crystal & symmetry & system & functional & remark & result & measured \\
\hline
cinnabar-type HgO & - & - & GGA-PBEsol & - & long-wavelength refractive index (mean over directions) 2.445 & HgO (yellow, Pnma): refractive index = 2.37 \\
ordered Hf₀.₇₅Zr₀.₂₅O₂ & P2/m & - & GGA-PBEsol & - & long-wavelength refractive index (mean over directions) 2.197 & - \\
BeCdSSe & Pmm2 & - & GGA-PBEsol & - & long-wavelength refractive index (mean over directions) 2.553 & - \\
YInO₂S & P4mm & - & GGA-PBEsol & - & long-wavelength refractive index (mean over directions) 2.264 & - \\
In4GaAl3P8 & P-4m2 & - & GGA-PBEsol & - & long-wavelength refractive index (mean over directions) 3.147 & - \\
Mg₂AgAlTe₄ & I4̄2m & - & GGA-PBEsol & - & long-wavelength refractive index (mean over directions) 2.649 & - \\
YAlN₂ & C2/m & - & GGA-PBEsol & - & long-wavelength refractive index (mean over directions) 2.460 & - \\
Y2Se2Te & Immm & - & GGA-PBEsol & - & long-wavelength refractive index (mean over directions) 2.867 & - \\
BiGaO₃ & Cm & under an applied pressure of 12 GPa & DFT-LDA & - & long-wavelength refractive index (mean over directions) 2.452 & - \\
BeZn₂S₃ & R3m & - & GGA-PBEsol & - & long-wavelength refractive index (mean over directions) 2.411; birefringence (extraordinary less ordinary index) 0.041 & - \\
SrPbTeO₆ & P312 & - & GGA-PBEsol & - & long-wavelength refractive index (mean over directions) 1.993 & - \\
Ca₂AgO₆I & R3 & +4.5% axial strain in the [11̄00] direction & r2SCAN meta-GGA & - & long-wavelength refractive index (mean over directions) 1.948 & - \\
SrLa₂TiO₆ & R3̄ & - & GGA-PBEsol & - & long-wavelength refractive index (mean over directions) 2.250; birefringence (extraordinary less ordinary index) -0.021 & - \\
Sr₂SeF₂ & I4/mmm & - & GGA-PBEsol & - & long-wavelength refractive index (mean over directions) 2.026; birefringence (extraordinary less ordinary index) -0.216 & - \\
Ag4HF3 & Pm-3m & - & AM05 & doubtful & long-wavelength refractive index (mean over directions) 2.893 & - \\
AuGaS₂ & Cc & - & GGA-PBEsol & - & long-wavelength refractive index (mean over directions) 2.895 & - \\